Formula  Symmetry  System  Method  Calculated band gap [eV]
Rb2CuSbCl6  P-3m1  at 3 GPa  revPBE  1.77